Simulation summary

We ran LDA on AgAlSiTe2Se2 (P1) (remark: doubtful: it includes the strain energy of another functional's geometry) and found that its E<sub>rel</sub> (reference: C2 ordering, 100% unlike pairs) is 16.78 meV per atom.
We ran LDA on ordered SnS0.5Se0.5Te (C2) (C2 ordering, 50% unlike pairs) (remark: doubtful: it includes the strain energy of another functional's geometry) and found that its E<sub>rel</sub> (reference: C2 ordering, 100% unlike pairs) is -5.953 meV per atom.
When K<sub>2</sub>AlGaSe<sub>4</sub> (potassium aluminum gallium selenide) (P1) is calculated with HSE06, the E<sub>rel</sub> (reference: C2 ordering, 100% unlike pairs) is -0.490 meV per atom.
We ran PBEsol on In2AlGaS4 (C2) (C2 order with 33% unlike pairs) and found that its E<sub>rel</sub> (reference: C2 ordering, 100% unlike pairs) is -1.255 meV per atom.